Simulation summary

[r2SCAN] CdFeOTe (Cmmm, No. 65): net spin moment = 0.00 Bohr magnetons per atom